Computed values

zincblende zinc monosulfide (F4̄3m, no. 216), (110) plane strained biaxially by -1%
functional: evGW0@r2SCAN
calculated band gap: 3.77 eV
experiment: unstrained ZnS (zinc-blende, F-43m): band gap = 3.67 eV (298 K, direct, optical absorption)

CaGeF6 (Fm-3m), at 4 GPa
functional: r²SCAN
calculated smallest direct gap: 7.666 eV